Computed values

When a polar Pca2_1 Hf0.5Zr0.5O2(111) slab between the (0001) faces of two ruthenium electrodes shorted together (6 cation planes thick, ordered alloy, hcp Ru strained to fit the film, abrupt single-domain model, polarization counted from cubic fluorite, with 1/2 O removed for each outermost cation at its top interface, polarized away from the top interface) is calculated with LDA on r²SCAN+rVV10 geometries (remark: not checked against measurements), the shift in the top-electrode electron injection barrier, referenced to the stoichiometric interface is -0.20 eV.